Simulation summary

Within r²SCAN+rVV10, harmonic, HfGaSb (Fdd2) (element: Sb) is found to have a 1D u_rms(Sb) at 298 K (r2SCAN+rVV10) of 0.071 Å.